{"compound": "W2Co3CuNi2", "space_group": "No. 5", "method": "LDA", "remark": "doubtful: it includes the strain energy of another functional's geometry", "energy of mixing from W2Co3Ni3 and W2Co3Cu3 in the R32 structure [meV/atom]": -9.419}